First-principles data

compound & symmetry & theory & mean distance from In to its 4 nearest neighbours [Å] \\
\hline
ordered In0.5Ga0.5N & Cm & DFT-PBE & 2.157 \\